Simulation summary

Rh-Cu-Al compound RhCu$_{2}$Al$_{4}$ in I4/mmm / PBEsol+DMFT / largest lasting moment of a d shell in the paramagnet 0.000 μB / largest instantaneous moment of a d shell 1.060 μB / mass enhancement of the quasiparticles 1.017
rubidium sodium rhodium bromide Rb$_{2}$NaRhBr$_{6}$ in P$\bar{3}$m1 / PBEsol+DMFT / largest lasting moment of a d shell in the paramagnet 0.033 μB / largest instantaneous moment of a d shell 1.119 μB
tantalum cobalt boride TaCo$_{2}$B$_{4}$ in Immm / PBEsol+DMFT / largest lasting moment of a d shell in the paramagnet 0.081 μB / largest instantaneous moment of a d shell 1.416 μB / mass enhancement of the quasiparticles 1.230
iron silicide Fe$_{3}$Si in Fm$\bar{3}$m, uniaxially strained by -1.6% along [001] / PBEsol+DMFT / largest lasting moment of a d shell in the paramagnet 2.343 μB / largest instantaneous moment of a d shell 2.608 μB
cobalt phosphide CoP in I4$_{1}$md / PBEsol+DMFT / largest lasting moment of a d shell in the paramagnet 0.146 μB / largest instantaneous moment of a d shell 1.353 μB / mass enhancement of the quasiparticles 1.281
Zr2WMo in P4mm / PBEsol+DMFT / largest lasting moment of a d shell in the paramagnet 0.097 μB / largest instantaneous moment of a d shell 1.728 μB / mass enhancement of the quasiparticles 1.018
nickel silver tin telluride NiAg$_{2}$SnTe$_{4}$ in I$\bar{4}$2m / PBEsol+DMFT / largest lasting moment of a d shell in the paramagnet 0.362 μB / largest instantaneous moment of a d shell 1.032 μB / mass enhancement of the quasiparticles 1.506
titanium tungsten silicide TiWSi$_{4}$ in F222 / PBEsol+DMFT / largest lasting moment of a d shell in the paramagnet 0.080 μB / largest instantaneous moment of a d shell 1.635 μB / mass enhancement of the quasiparticles 1.059
ordered InTa$_{0.5}$Nb$_{0.5}$O$_{4}$ in P2 / PBEsol+DMFT / largest lasting moment of a d shell in the paramagnet 0.025 μB / largest instantaneous moment of a d shell 1.355 μB
MoTeS4 in P2/m, +3% biaxial strain in the (100) plane / PBEsol+DMFT / largest lasting moment of a d shell in the paramagnet 1.766 μB / largest instantaneous moment of a d shell 2.365 μB
niobium aluminum carbide Nb$_{2}$AlC in R$\bar{3}$m / PBEsol+DMFT / largest lasting moment of a d shell in the paramagnet 0.095 μB / largest instantaneous moment of a d shell 1.697 μB / mass enhancement of the quasiparticles 1.083
manganese copper fluoride MnCuF$_{6}$ in R$\bar{3}$ / PBEsol+DMFT (remark: not the ground state) / largest lasting moment of a d shell in the paramagnet 2.960 μB / largest instantaneous moment of a d shell 3.094 μB